monoclinic zirconium oxide, point defect Cu_Zr, charge -2, spin 1/2, about C1 symmetry, nucleus: Zr with 7 O at 2.01 to 2.31 Å, 3.6 Å from the atom with the most spin / PBEsol on HSE06 geometries (remark: hardly checked against measurements for such a metal; the isotropic part is numerically unsure by about 3 MHz; the isotropic part lacks core polarization) / isotropic ⁹¹Zr hyperfine coupling a: -8.92 MHz
HfZrO4 (hafnium zirconate) (Pc, monoclinic), point defect N_i, polar orthorhombic phase, Hf and Zr in alternate (001) planes, charge 0, spin 1/2, about C1 symmetry, nucleus: Zr with 7 O at 2.03 to 2.27 Å, 4.58 Å from the atom with the most spin / r2SCAN on HSE06 geometries (remark: the isotropic part is numerically unsure by about 3 MHz; the isotropic part lacks core polarization; in a test radical the isotropic part was over 25% off the all-electron value) / isotropic ⁹¹Zr hyperfine coupling a: -5.96 MHz